DFT results

1. η-Cu2In (space group P63/mmc), at 10 GPa: r²SCAN DOS near E_F (about ±0.2 eV) 0.155 states/eV per atom
2. orthorhombic Ga4BiAs2Sb (space group Pmm2): vdW-DF (remark: doubtful) DOS near E_F (about ±0.2 eV) 0.042 states/eV per atom
3. strontium dicarbide-II (space group C2/c), -2% uniaxial strain along [001]: PBE static ε_r 9.4
4. trigonal Ge2Au2Te5 (space group P-3m1): r2SCAN+rVV10 formation energy per atom -0.02 eV/atom
5. rhombohedral CuInC2O6 (space group R-3), at 4.5 GPa: PBEsol lattice parameter a 4.756 angstrom, unit-cell parameter c 15.16 angstrom, density ρ 5.008 g/cm3, nearest-neighbor distance averaged over all atoms 1.467 angstrom, shortest C–neighbor distance in the first coordination shell 1.295 angstrom, maximum distance from C to its first-shell neighbors 1.295 angstrom
6. hexagonal TaNbS4 (space group P-6m2), +2.4% biaxial strain in the (0001) plane, other dimensions held: rVV10 calculated energy band gap 0.00 eV
7. MnBi2Se4, two-dimensional (2D) nanosheet: HSE06 electron affinity (EA) 4.30 eV
8. rhombohedral Cd2AsBr (space group R3m): PET-OMat-S+D3(BJ) (machine-learned potential) (remark: doubtful: the cell is unstable against strain in DFT) C44 3.52 GPa, Hill-averaged Poisson ratio 0.368, longitudinal acoustic velocity (polycrystalline average) 2.780 km s⁻¹, v_t (polycrystal) 1.271 km s⁻¹, θ_D^el 135.9 K
9. rhombohedral LaFeO3 (space group R-3c), spins alternating (0001) planes: PBE calculated energy band gap 0.72 eV
10. cubic Mo2Co (space group Fm-3m), at 3 GPa: EAM (force field) mean atomic volume 16.8 A^3/atom
11. Sr2Pd2In (space group C2/c), +3% biaxial strain in the (100) plane: PBEsol DOS near E_F (about ±0.2 eV) 0.461 states/eV per atom, strain energy 11.09 meV/atom, mean biaxial stress (tension positive) 2.322 GPa
12. hexagonal AlBNP (space group P-6m2): LDA electron band mass 0.19 mₑ
13. trigonal SnWS2Te2 (space group P3m1): PBEsol DOS near E_F (about ±0.2 eV) 0.555 states/eV per atom
14. hexagonal Pd6GeSi2 (space group P-62m), +3% biaxial strain in the (0001) plane, other dimensions held: PBEsol DOS near E_F (about ±0.2 eV) 0.217 states/eV per atom, mean biaxial stress (tension positive) 11.00 GPa
15. NbMoN2 (space group P-3m1), +1% biaxial strain in the (11-20) plane: PBEsol strain perpendicular to the (11-20) plane -0.731 %
16. monoclinic InGaAl2As2Sb2 (space group Pm): PBE formation energy per atom -0.23 eV/atom
17. PbSb2O6-type strontium metaantimonate: r²SCAN formation energy per atom -2.15 eV/atom
18. B2 rhodium aluminide (space group Pm-3m): PBE mean atomic volume 13.5 A^3/atom
19. monoclinic HgZn3S2Se2 (space group Cm): MACE-MPA-0 (machine-learned potential) formation energy per atom -0.59 eV/atom
20. trigonal Ge2S3Te (space group P3m1): PBE+D3(BJ) formation energy per atom -0.23 eV/atom
21. tetragonal Cs2SnGeBr6 (space group P4/m), +0.8% biaxial strain in the (100) plane: PBEsol (remark: doubtful: the gap is so narrow that the bands may be inverted) electron band mass 0.07 mₑ
22. trigonal Hf5S6Se4 (space group P3m1), +1% biaxial strain in the (0001) plane: PBE+D3(BJ) strain energy 1.773 meV/atom, mean biaxial stress (tension positive) 1.522 GPa
23. NiAs-type barium monoxide, -1% biaxial strain in the (0001) plane: r²SCAN mean atomic volume 20.2 A^3/atom
24. MnIrSi (space group Pnma): PBE maximum atom-resolved spin moment 3.390 Bohr magnetons; vs lab value: ordered moment = 3.8 μB (for Mn, non-collinear cycloidal magnetic structure, neutron scattering)